Relaxed structures from a DFT study of the aqueous cleavage of the Ga-N bond of Ga(OH)2(H2O)-NHGa(OH)2(H2O) (a cluster model of GaN) by NH2OH (by its O); 3 further explicit waters

They can include metastable forms and fragments. Learned potentials proposed many of the starting structures.

An intermediate (2 Ga, 18 H, 2 N and 10 O atoms, singlet), relaxed in B3LYP-D4 in a continuum of water:
32
pbc="F F F"
O 3.061 -0.461 -0.406
Ga 1.396 -0.159 0.352
O 0.239 -1.617 0.331
O -0.003 -2.187 -2.409
N 0.555 1.227 -0.778
Ga -1.394 1.147 -0.978
O -0.62 -0.462 3.705
O -1.861 -0.232 -2.117
O -2.006 2.837 -1.352
O -2.105 0.742 0.76
N -2.046 -0.568 1.255
O 2.441 -0.958 -2.999
O -0.45 2.518 2.258
O 1.41 0.446 2.113
H 3.532 -1.191 0.023
H 0.155 -1.949 -0.592
H 0.842 -1.763 -2.683
H -0.674 -1.459 -2.411
H 0.977 1.179 -1.712
H -0.429 -1.361 4.009
H -2.361 0.08 -2.885
H -2.958 2.843 -1.532
H -2.943 -1.048 1.101
H 2.764 -0.813 -2.071
H -1.822 -0.529 2.274
H -1.235 -1.115 0.818
H 0.18 -0.189 3.187
H -1.147 1.986 1.825
H 3.087 -1.556 -3.405
H 0.803 2.152 -0.41
H 0.31 1.894 2.262
H 2.303 0.566 2.469

A reactant or product on its own (1 Ga, 6 H, 1 N and 4 O atoms, singlet), relaxed in B3LYP-D4 in a continuum of water:
12
pbc="F F F"
N -0.21 0.841 1.799
O -0.113 -0.527 1.388
Ga 0.014 -0.655 -0.488
O -0.215 1.309 -0.665
O 1.691 -1.113 -1.057
O -1.452 -1.485 -1.198
H 0.586 1.027 2.419
H -1.057 0.921 2.371
H -0.211 1.478 0.383
H 1.667 -1.631 -1.876
H 0.541 1.782 -1.053
H -1.242 -1.947 -2.023
